DFT results

1. CdMg2O4Zn in P3m1, no. 156, (11-20) slab, 6.6 Å film: DFT-PBE electron affinity 3.88 eV
2. AlGaSb2 in Pmc2_1, no. 26, (010) slab, 7.6 Å film: DFT-PBE electron affinity 4.00 eV
3. alpha-SSn, (010) slab, 10.1 Å film: DFT-HSE06 electron affinity 4.06 eV [expt.: SSn (Pnma): electron affinity 3.65 eV (single crystal, 300 K, XPS and IPES)]
4. Sn2GeSiO8 in Cmm2, (010) surface, 9.6 Å film: HSE06@PBE electron affinity 6.04 eV